Calculated properties

* diamond cubic Si, pair made of a Cr interstitial defect and C on a lattice site, charge 0, spin 2, about Cs symmetry, nucleus: Si with 3 Si at 2.31 to 2.36 Å and 1 Cr at 2.39 Å, 2.39 Å from the atom with the most spin: PBEsol on HSE06 geometries net unpaired spin inside the atomic Voronoi polyhedron -0.023 electrons